With PBE0-D3(BJ), we obtain for gaseous AlMe2(iBu) a dipole moment of 0.11 D, a HOMO energy of -7.10 eV, a calculated HOMO-LUMO gap of 6.68 eV, a zero-point energy of 502.5 kJ/mol, a standard entropy at 298 K of 448 J/(mol K) and a harmonic wavenumber of the strongest infrared band of 751 cm-1. With ωB97M(2)//PBE0-D3(BJ), we obtain for the gas-phase reaction Hacac → CH3CCC(CH3)O + H2O (Hacac: acetylacetone (enol)) (remark: the same calculation in ωB97M-V missed its lab check on main-group barriers) an activation enthalpy at 298 K (one step) of 370.2 kJ/mol.